| formula | symmetry | case | method | result |
|---|---|---|---|---|
| CsGaSe2 | C2 | - | HSE06+BSE | binding energy of the lowest direct exciton 1.098 eV |
| Na4H2O2BrCl | Pm | -3% uniaxial strain along [010] | HSE06+BSE | binding energy of the lowest direct exciton 0.779 eV; energy of the lowest bright exciton 3.906 eV; refractive index at 589 nm with excitons 1.771 |